At the OFR2 level, Ag2Au3In (C2) (remark: doubtful: it includes the strain energy of another functional's geometry) shows an energy of mixing from Ag5In and Au5In in the R32 structure of -44.76 meV/atom.